Task: estimate the r²SCAN result for a (010)-oriented Hf$_3$Mn$_2$Ga$_6$ surface (Pmmn, orthorhombic).
Answer: surface energy 1.61 J/m²

Q: What does r²SCAN+rVV10 give for a (11$\bar{2}$3)-oriented YRh$_3$ surface (P6$_3$/mmc, hexagonal)?
A: The surface energy is 2.39 J/m².

Q: What does r²SCAN give for a (100)-oriented ordered Sr$_{0.125}$Ca$_{0.875}$VO$_2$ surface (C2, monoclinic) (remark: may be polar)?
A: The surface energy is 0.98 J/m².

Q: What does r²SCAN give for a (110)-oriented LiNi$_2$O$_4$ surface (Imma, orthorhombic)?
A: The surface energy is 1.06 J/m².

Task: estimate the r²SCAN result for the (210) surface of Nb2Sn (P42/mnm).
Answer: surface energy 1.46 J/m²

Q: What does r²SCAN give for a (331)-oriented fluorite-type cobalt disilicide surface (Fm$\bar{3}$m, cubic) (treated as non-magnetic)?
A: The surface energy is 1.89 J/m².

Task: estimate the r²SCAN result for a (100)-oriented Ra$_3$In$_2$(PO$_4$)$_4$ surface (P2$_1$/c, monoclinic) (remark: may be polar).
Answer: surface energy 1.28 J/m²

Q: What does r²SCAN give for a (111)-oriented NdCoSi$_2$ surface (Cmcm, orthorhombic) (treated as non-magnetic)?
A: The surface energy is 1.52 J/m².

Q: What does r²SCAN give for a (110)-oriented Al$_{11}$O$_{15}$N surface (P1, triclinic) (remark: may be polar)?
A: The surface energy is 1.86 J/m².

Task: estimate the r²SCAN+rVV10 result for the (010) surface of HgGa4Sb4Te (Cm).
Answer: surface energy 0.59 J/m²

Q: What does r²SCAN give for the Fe₃TmSi₂(001) surface (Pmmn)?
A: The surface energy is 1.90 J/m².

Task: estimate the r²SCAN+U+rVV10 result for a (10$\bar{1}$)-oriented surface of Cu$_2$VO$_3$(AsO$_4$) (P$\bar{1}$, triclinic) (remark: perhaps lowered by a distortion).
Answer: surface energy 0.71 J/m²

Task: estimate the r²SCAN result for a (010)-oriented Sr$_4$AlTaO$_8$ surface (Cmmm, orthorhombic).
Answer: surface energy 0.79 J/m²

Q: What does r²SCAN+rVV10 give for the (11-20) surface of wurtzite CdTe (P63mc)?
A: The surface energy is 0.34 J/m².

Q: What does r²SCAN give for a (40$\bar{3}$)-oriented Lu$_{15}$YO$_{16}$Se$_8$ surface (Cm, monoclinic)?
A: The surface energy is 0.75 J/m².

Task: estimate the r²SCAN+rVV10 result for a (110)-oriented In$_2$SeS$_2$ surface (I4$_1$md, tetragonal).
Answer: surface energy 0.46 J/m²

Task: estimate the r²SCAN result for a (2$\bar{1}$4)-oriented ordered Mg$_{0.125}$Zn$_{0.875}$InPS surface (P1, triclinic).
Answer: surface energy 0.58 J/m²

Task: estimate the r²SCAN result for the (101) surface of LaRuSiN (P4/nmm).
Answer: surface energy 0.14 J/m²

Q: What does r²SCAN+rVV10 give for a (40$\bar{3}$)-oriented Co$_2$PdNb$_4$Se$_{12}$ surface (C2/m, monoclinic) (treated as non-magnetic)?
A: The surface energy is 0.28 J/m².

Q: What does r²SCAN+rVV10 give for a (01$\bar{1}$5)-oriented rhombohedral silver antimony ditelluride surface (remark: perhaps lowered by a distortion)?
A: The surface energy is 0.40 J/m².

Q: What does r²SCAN+rVV10 give for a (101)-oriented AgCuSnTe$_3$ surface (P2$_1$/m, monoclinic) (remark: perhaps lowered by a distortion)?
A: The surface energy is 0.42 J/m².

Task: estimate the r²SCAN result for a (010)-oriented surface of zirconium digermanide (ZrGe$_2$) (Cmcm, orthorhombic).
Answer: surface energy 1.36 J/m²

Task: estimate the r²SCAN+U+rVV10 result for the (101) surface of Sr2NiWO6 (I4/m) (remark: may be polar).
Answer: surface energy 2.05 J/m²

Q: What does r²SCAN+rVV10 give for a (112)-oriented Cu$_2$GeTe$_2$Se surface (Imm2, orthorhombic)?
A: The surface energy is 0.52 J/m².

Q: What does r²SCAN give for a (010)-oriented ordered In$_{0.75}$Ga$_{1.25}$O$_3$ surface (Cm, monoclinic)?
A: The surface energy is 1.58 J/m².

Task: estimate the r²SCAN result for a (041)-oriented Y$_3$Pt$_2$Zn$_3$ surface (Cmcm, orthorhombic).
Answer: surface energy 1.14 J/m²

Q: What does r²SCAN give for a (001)-oriented Mn$_5$O$_8$ surface (C2/m, monoclinic) (remark: may be polar)?
A: The surface energy is 1.12 J/m².

Task: estimate the r²SCAN result for a (116)-oriented NdGaSb$_2$ surface (I$\bar{4}$2d, tetragonal).
Answer: surface energy 0.67 J/m²

Q: What does r²SCAN give for a (001)-oriented Sr$_2$Bi$_2$O$_2$S$_3$ surface (C2/m, monoclinic)?
A: The surface energy is 0.43 J/m².

Q: What does r²SCAN+rVV10 give for the (110) surface of KAlO2 (I-42d)?
A: The surface energy is 1.49 J/m².

Task: estimate the r²SCAN+rVV10 result for a (101)-oriented ZnIn$_2$SnSb$_4$ surface (I$\bar{4}$2m, tetragonal).
Answer: surface energy 0.72 J/m²

Q: What does r²SCAN give for a (105)-oriented HoRh$_2$Ge$_2$ surface (I4/mmm, tetragonal)?
A: The surface energy is 1.36 J/m².